Simulation summary

With vdW-DF2, we obtain for AlCl3 on O-precovered Ru(0001) (quarter monolayer, hcp hollows, 2×2 periodicity) (molecularly adsorbed at 0.99 per nm²) (remark: not checked against measurements; counts from the monomer, though the vapour can be largely dimers) an adsorption energy (negative if bound) of -1.96 eV.

Calculations on adsorption system of CH2 on hydroxylated Al2O3(0001) (α phase), 15.3 bridging OH nm^-2 (molecularly adsorbed at 0.73 per nm²) with r²SCAN+rVV10 (remark: not checked against measurements; at best metastable, as a reacted form is lower in r2SCAN+rVV10) yield an adsorption energy (negative if bound) of -1.35 eV.

With RPBE//rev-vdW-DF2, we obtain for Si2H6* on Si-terminated tetragonal MoSi2(112) with O* preadsorbed at 7.3 nm⁻² (simulation cell of 1.24 nm² in the surface plane) (remark: the same calculation in rev-vdW-DF2 missed its lab check on clean surfaces; the surface itself rearranges; the layer rearranges into a lower form than its reference; may include a further rebuilding of the surface) an adsorption energy E_ads (negative = bound) of 0.15 eV and a shift in adsorption energy vs. the clean surface (positive if weaker) of -0.06 eV.

Calculations on adsorbed H2O on Ir(111) with preadsorbed F at 13.6 atoms/nm² (simulation cell of 1.03 nm² in the surface plane) with optB88-vdW//rev-vdW-DF2 (remark: the same calculation in rev-vdW-DF2 missed its lab check on clean surfaces) yield an adsorption energy E_ads (negative = bound) of -2.00 eV and a shift in adsorption energy vs. the clean surface (positive if weaker) of -1.48 eV.

With RPBE-D3//r²SCAN+rVV10, we obtain for acetic acid adsorbed on bare bixbyite Y2O3(111) (coverage 0.52 per nm², intact) (remark: at best metastable, as a reacted form is lower in r2SCAN+rVV10) an adsorption energy (negative if bound) of -1.05 eV.

Calculations on SiMe3(NMe2) adsorbed on Ge(100)-(2×1), with one OH and one H on each dimer, and every OH on the same side of the row (molecularly adsorbed at 0.78 per nm²) with ωB97M-V//r²SCAN+rVV10 (remark: not checked against measurements) yield an adsorption energy (negative if bound) of -0.79 eV.

Calculations on acetylacetone (enol) adsorbed on a free monolayer of h-BN (molecularly adsorbed at 0.74 per nm²) with r²SCAN+rVV10 (remark: not checked against measurements) yield an adsorption energy (negative if bound) of -0.54 eV.

With r²SCAN+rVV10//rev-vdW-DF2, we obtain for cyclic surface species [CH2CH2CH2CH2CHCH] on the Si termination of Mo3Si(110) (remark: the same calculation in rev-vdW-DF2 missed its lab check) an adsorption energy E_ads (negative = bound) of -0.69 eV and a formation energy ΔE_f with respect to gaseous CH4 and H2 of 5.23 eV.

Calculations on Zr(NMe2)4 adsorbed on TiN(111), with a full layer of NH in the places of the next N (molecularly adsorbed at 0.68 per nm²) with rev-vdW-DF2 (remark: not checked against measurements; an idealized termination) yield an adsorption energy (negative if bound) of -0.75 eV.

Calculations on Hf(OEt)4 adsorbed on amorphous Si3N4 with 4.3 NH2 and 4.3 NH per nm² (molecularly adsorbed at 0.43 per nm²) with rev-vdW-DF2//r²SCAN+rVV10 (remark: not checked against measurements; one small patch, and a learned potential made the glass; counts from the monomer, though the vapour can be largely dimers; the surface is metastable, as it has a lower form) yield an adsorption energy (negative if bound) of -1.92 eV.

With rev-vdW-DF2//r²SCAN+rVV10, we obtain for atomic O adsorbed on α-cristobalite SiO2(101) with 2.4 OSiMe3 and 2.4 OH per nm² (adsorbate surface density 0.61 × 10¹⁸ m⁻²) (remark: not checked against measurements; distant slab atoms move, so it may depend on the cell's size; one of several forms of this termination; at best metastable, as a reacted form is lower in r2SCAN+rVV10; a bond of the surface opens) an adsorption energy (negative if bound) of -1.94 eV and an E_ad referenced to 0.5 O2 of 1.14 eV.

Calculations on BCl3 at the mono-H-terminated Si(111) surface, one H per topmost Si (molecularly adsorbed at 0.87 per nm²) with rev-vdW-DF2//r²SCAN+rVV10 (remark: not checked against measurements) yield an adsorption energy (negative if bound) of -0.26 eV.

With HSE06-D3//r²SCAN+rVV10, we obtain for HF* on bixbyite In2O3(111) fluorinated with 3.4 bridging F per nm² (molecularly adsorbed at 0.56 per nm²) (remark: not checked against measurements; partly dissociated, with a bond stretched by over 18%; at best metastable, as a reacted form is lower in r2SCAN+rVV10; a bond of the surface opens) an adsorption energy (negative if bound) of -1.09 eV.

With r²SCAN+rVV10, we obtain for Ti(OMe)4 adsorbed on bare NiAl(110) (molecularly adsorbed at 1.08 per nm²) (remark: this method missed its lab check; counts from the monomer, though the vapour can be largely dimers) an adsorption energy (negative if bound) of -2.57 eV.

With ωB97M-V//r²SCAN+rVV10, we obtain for SiHMe3 adsorbed on bare anatase TiO2(101) (coverage 0.86 per nm², intact) (remark: not checked against measurements) an adsorption energy (negative if bound) of -0.74 eV.

Calculations on SiMe2(NMe2)2 adsorbed on bare AlN(10-10) (molecularly adsorbed at 1.08 per nm²) with HSE06-D3//r²SCAN+rVV10 (remark: not checked against measurements; at best metastable, as a reacted form is lower in r2SCAN+rVV10) yield an adsorption energy (negative if bound) of -2.82 eV.

Calculations on B2H6-adsorbed hydroxylated m-HfO2 (-111) surface, 2.3 bridging and 2.3 terminal OH groups/nm² (molecularly adsorbed at 0.76 per nm²) with HSE06-D3//r²SCAN+rVV10 (remark: not checked against measurements; at best metastable, as a reacted form is lower in r2SCAN+rVV10) yield an adsorption energy (negative if bound) of -0.60 eV.

Calculations on Ti(CH3CH(CH3)O)4 adsorbed on Al-terminated Al3Ti(110) precovered with 5.9 CH3 per nm² (simulation cell of 1.87 nm² in the surface plane) with RPBE//rev-vdW-DF2 (remark: the same calculation in rev-vdW-DF2 missed its lab check on clean surfaces; an adsorbed state may be short-lived) yield an adsorption energy E_ads (negative = bound) of 0.54 eV.

With r²SCAN+rVV10, we obtain for hexafluoroacetylacetone (enol) adsorbed on a free sheet of graphene (molecularly adsorbed at 0.77 per nm²) (remark: not checked against measurements) an adsorption energy (negative if bound) of -0.63 eV.

With RPBE, we obtain for atomic S adsorbed on bare NiSi(010), in the setting Pnma, whose b is the shortest axis (adsorbate surface density 0.89 × 10¹⁸ m⁻²) (remark: not checked against measurements; the thin slab distorts; the surface is metastable, as it has a lower form; a bond of the surface opens) an adsorption energy (negative if bound) of -4.43 eV.

Calculations on (benzene)(1,3-cyclohexadiene)ruthenium adsorbed on bare RuO2(110) (molecularly adsorbed at 0.85 per nm²) with rev-vdW-DF2 (remark: the same calculation in r2SCAN+rVV10 missed its lab check; partly dissociated, with a bond stretched by over 18%; at best metastable, as a reacted form is lower in r2SCAN+rVV10) yield an adsorption energy (negative if bound) of -1.62 eV.

Calculations on Al(CH3)Br2 adsorbed on Mo(111) with optB88-vdW//rev-vdW-DF2 (remark: the same calculation in rev-vdW-DF2 missed its lab check) yield an adsorption energy E_ads (negative = bound) of -3.61 eV and a reaction energy to form it from solid aluminum and gaseous HBr, CH4 and H2 of -5.36 eV.

With RPBE//rev-vdW-DF2, we obtain for HI on CsCl-structured RuSi(110), mixed Ru/Si termination (remark: the same calculation in rev-vdW-DF2 missed its lab check) an adsorption energy E_ads (negative = bound) of -0.01 eV.

With rev-vdW-DF2, we obtain for rhodium acetylacetonate Rh(acac)3 on rhodium (111) precovered with boron at 23.5 atoms/nm² (1.57 nm² cell, acac: acetylacetonate) (remark: this method missed its lab check on clean surfaces; the surface itself rearranges; the layer has a lower arrangement that the search missed; the search may have missed a lower arrangement of the layer) an adsorption energy E_ads (negative = bound) of -1.58 eV and a shift in adsorption energy vs. the clean surface (positive if weaker) of 0.86 eV.

Calculations on SiF3I on the Si/Ti-terminated C54 TiSi2(131) surface (a < b < c setting) with optB88-vdW//rev-vdW-DF2 (remark: the same calculation in rev-vdW-DF2 missed its lab check) yield an adsorption energy E_ads (negative = bound) of -0.96 eV and a formation energy referenced to gas-phase HF, SiH4, HI and H2 of -5.56 eV.

Calculations on Ti(OiPr)4 adsorbed on 4H-SiC(0001), with one OH on each top Si atom (molecularly adsorbed at 0.56 per nm²) with RPBE-D3//r²SCAN+rVV10 (remark: not checked against measurements; an idealized termination) yield an adsorption energy (negative if bound) of -0.99 eV.

With RPBE//rev-vdW-DF2, we obtain for CO adsorbed on N-terminated ε-TaN(10-11) (remark: the same calculation in rev-vdW-DF2 missed its lab check) an adsorption energy E_ads (negative = bound) of -1.22 eV and a formation energy (gas-phase references: CH4, H2O, H2) of 1.50 eV.

With RPA@PBEsol//r²SCAN+rVV10, we obtain for TiCl4 adsorbed on hydroxylated wurtzite ZnO(0001), with 5.6 bridging OH per nm² (coverage 0.92 per nm², intact) (remark: not checked against measurements; the slab has an unscreened polarization field; a bond of the surface opens) an adsorption energy (negative if bound) of -3.58 eV.

With RPBE//rev-vdW-DF2, we obtain for NO adsorbed on Si-terminated CoSi2(111) precovered with 16.1 Si per nm² (1.12 nm² cell) (remark: the same calculation in rev-vdW-DF2 missed its lab check on clean surfaces) an adsorption energy E_ads (negative = bound) of -0.26 eV and a shift in adsorption energy vs. the clean surface (positive if weaker) of 0.77 eV.

Calculations on BuOH adsorbed on bare W(110) (molecularly adsorbed at 0.88 per nm²) with vdW-DF2 (remark: the same calculation in r2SCAN+rVV10 missed its lab check) yield an adsorption energy (negative if bound) of -0.88 eV.